Simulation summary

Na2NiCl5 in I4mm by r2SCAN+SOC => magnetic moment 0.12 Bohr magnetons per atom
GaNi2Mg in Fm-3m, no. 225, in the MgPd2Ga lattice by DFT-PBEsol (remark: doubtful) => magnetic moment 0.00 Bohr magnetons per atom
MnLaGe in Pmmn, no. 59, spin-parallel state by DFT (LDA) => magnetic moment 0.59 Bohr magnetons per atom
Ti2MoCo6Al3 in P4/mmm by DFT (LDA) (remark: doubtful) => magnetic moment 0.00 Bohr magnetons per atom
FeIr3 in Pm-3m by BEEF-vdW => magnetic moment 0.00 Bohr magnetons per atom
Ni4PdPtMn2 in Pmm2, no. 25 by DFT-PBEsol => magnetic moment 1.18 Bohr magnetons per atom
Sc2Ni9Ga in P4/mmm, +2.4% biaxial strain in the (001) plane, other dimensions held by HSEsol (remark: doubtful: the cells may be in different spin or electronic states, so their differences needn't come from the stated change) => magnetic moment 0.25 Bohr magnetons per atom
ZnMn8Ta3 in P3m1, no. 156 by GAM => magnetic moment 0.53 Bohr magnetons per atom
Sn2CoMn in P6/mmm, no. 191, UUD spin structure by hybrid DFT (HSE06) => magnetic moment 0.08 Bohr magnetons per atom
Al4NiMn3 in Fmmm, no. 69 by DFT (r2SCAN) => magnetic moment 1.16 Bohr magnetons per atom
Au4Mo in C2/m, no. 12, in the CrAu4 lattice by DFT (r2SCAN) => magnetic moment 0.00 Bohr magnetons per atom
Pt4PdFe7 in P-1 by DFT-PBEsol => magnetic moment 1.75 Bohr magnetons per atom
Fe3N8 in R-3m, no. 166, 120° spin structure by DFT (LDA) => magnetic moment 0.00 Bohr magnetons per atom
Ga4Fe2Sc in I4/mmm, no. 139 by MS1 => magnetic moment 0.54 Bohr magnetons per atom
Cu3Co4 in I4/mmm, no. 139, in the Co4Pt3 lattice by DFT (LDA) => magnetic moment 0.92 Bohr magnetons per atom
SnInCo2Ir2Hf2 in P-4m2, no. 115 by DFT (r2SCAN) => magnetic moment 0.38 Bohr magnetons per atom
Cd4Fe5Mn in P4/mmm, no. 123, in the MnFe5Ga4 lattice by HSE12 => magnetic moment 1.60 Bohr magnetons per atom
Bi3CrSe6S2 in C2/m, no. 12 by hybrid DFT (HSE06) => magnetic moment 0.21 Bohr magnetons per atom
Nb2CrMn3Co6 in C2/m by DFT (r2SCAN) => magnetic moment 1.60 Bohr magnetons per atom
CrLaC2 in Amm2, no. 38, under 8 GPa by BLYP => magnetic moment 0.30 Bohr magnetons per atom
C14H24N2NiO15P4 in C2/c, no. 15 by LDA+U => magnetic moment 0.03 Bohr magnetons per atom
Mn2ScCaGe2 in P-3m1, no. 164 by AM05 => magnetic moment 1.12 Bohr magnetons per atom
Li3NpS4 in C2/c by DFT (r2SCAN) => magnetic moment 0.25 Bohr magnetons per atom
Ni2PdPtFe4 in Cmmm, no. 65 by HSE03 => magnetic moment 1.83 Bohr magnetons per atom